Simulation summary

Task: estimate the B2GP-PLYP-D3(BJ)//ωB97X-D3(BJ) result for dissociative electron attachment to gas-phase CoCl(CO)<sub>2</sub> yielding Cl⁻ and Co(CO)<sub>2</sub> (remark: not checked against measurements; the double hybrid and the other functionals disagree; spin-contaminated).
Answer: thermochemical threshold energy at 0 K -0.54 eV

Task: estimate the r2SCAN with HSE06 band edges + a polaron self-interaction correction result for K on In's site in InAl7N8 (Cm) (an ordered alloy) (remark: the host's gap may be too narrow).
Answer: transition level above valence band (-1/-2) 2.67 eV and transition level below conduction band (-1/-2) 1.86 eV

Q: What does CCSD(T)//PBE0-D3(BJ) give for the gas-phase reaction MoI3 → MoI2 + I?
A: The bond dissociation enthalpy at 298 K is 252.3 kJ/mol.

Q: What does r2SCAN give for an O atom (bonded to 3 Ga and 1 Zn; 3.31 Å from the defect) at an O vacancy (charge 0; the missing O was bonded to 2 In and 1 Ga; nearest metals Ga at 1.6 Å, In at 1.8 Å, In at 2.4 Å, Ga at 3.3 Å and Zn at 3.4 Å) in amorphous InGaZnO<sub>4</sub> cooled from the melt at 3 K/ps (remark: not checked against measurements; a learned potential made the glass; with the core hole its sign may differ)?
A: The initial-state O 1s binding-energy shift (relative to its element's mean in the defect-free film) is 0.36 eV and the initial-state O 1s binding-energy shift (relative to the same atom without the defect) is -0.20 eV.

Q: What does HISS give for Be on C's site in 4H-SiC (P63mc) (on the quasi-cubic site of C, net spin 3 μB at charge +1 and 2 μB at charge 0) (remark: one charge is never the lowest (negative U); the same atoms are lower as another defect; the spin is unsure; this method missed its lab check)?
A: The transition level above valence band (+1/0) is 1.42 eV and the transition level below conduction band (+1/0) is 2.26 eV.

Q: What does transition-state theory on HSE06//r2SCAN+rVV10 with r2SCAN+rVV10's prefactor give for a single Rh adatom on uncoated InP(110) (remark: the same calculation in r2SCAN+rVV10 missed its lab check on barriers; it lies within the top layers, so is no ordinary adatom)?
A: The rate per path of hopping in the easiest direction (25 °C) is 500000 s⁻¹, the rate per path of hopping in the easiest direction (100 °C) is 1.1e+07 s⁻¹, the rate per path of hopping in the easiest direction (250 °C) is 3.6e+08 s⁻¹ and the rate per path of hopping in the easiest direction (400 °C) is 2.5e+09 s⁻¹.

Task: estimate the r2SCAN+rVV10 result for a free-standing ZrO<sub>2</sub> slab (parent phase: monoclinic P21/c, orientation: (100), cation layers: 6) (pristine surfaces, ε<sub>biaxial</sub> = -1.5%) (remark: not checked against measurements).
Answer: effective coordination number in cation layer 1 (counted from the surface, mean of both faces) 5.3, effective coordination number in cation layer 2 (counted from the surface, mean of both faces) 6.7 and effective coordination number in cation layer 3 (counted from the surface, mean of both faces) 6.8

Q: What does detailed balance with unit sticking on optB88-vdW//rev-vdW-DF2 give for C2H6 adsorbed on Al/Co-terminated CoAl(110) (remark: the same calculation in rev-vdW-DF2 missed its lab check on binding energies)?
A: The log10 of the desorption rate constant in s⁻¹ (200 °C) is 11.3, the log10 of the desorption rate constant in s⁻¹ (300 °C) is 11.7 and the log10 of the desorption rate constant in s⁻¹ (400 °C) is 11.9.

Q: What does HSE06 (relaxed in HSE06) give for interstitial oxygen in amorphous indium gallium oxide (In:Ga = 3:1) (peroxide when q = 0, with d(O–In) = 2.20, 2.24 Å for one O, d(O–Ga) = 1.89 Å and d(O–In) = 2.14 Å for the other) (remark: a learned potential made the glass; not checked against measurements, and a related check on crystals missed; one site in one model)?
A: The transition level below conduction band (0/-1) is 0.34 eV, the transition level below conduction band (-1/-2) is 0.85 eV, the transition level above valence band (0/-2) is 1.74 eV, the transition level above valence band (0/-1) is 1.99 eV and the transition level above valence band (-1/-2) is 1.48 eV.

Q: What does RPBE//r2SCAN+rVV10 give for the reaction HF(g) → HF(surface, split or whole) on rearranged form of amorphous Ta2O5 with OH, after adsorbing 0.8 HF per nm² (1.27 nm² cell) (remark: not checked against measurements; one patch of a glass that a learned potential made)?
A: The mean reaction energy (from zero up to this coverage) is -0.79 eV.

Task: estimate the HSE06 on r2SCAN geometries result for an O atom (bonded to 2 In, 1 Ga and 1 Zn at 1.93 to 2.23 Å) in non-crystalline In–Ga–Zn oxide with [In]:[Ga]:[Zn] = 2:1:1 (undefected host, quenched structure no. 3) (remark: such values missed their lab check; a learned potential made the glass; the sign means little, as η is near 1).
Answer: quadrupole coupling C_Q of ¹⁷O -3.87 MHz

Q: What does harmonic transition-state theory on rev-vdW-DF2 give for the reaction Rh(acac)(cod)* → Rh(cod)* + acac* on Rh(111) precovered with 5.7 NH per nm² (1.57 nm² cell, acac: acetylacetonate, cod: 1,5-cyclooctadiene) (remark: this method missed its lab check on clean surfaces' barriers; may be too fast, as any rise to the separated fragments isn't counted)?
A: The log10 of the forward rate constant in s⁻¹ (200 °C) is 1.3, the log10 of the forward rate constant in s⁻¹ (300 °C) is 3.1, the log10 of the forward rate constant in s⁻¹ (400 °C) is 4.4 and the log10 of the reaction probability per collision from the gas (300 °C, if the layer doesn't block it) is -4.6.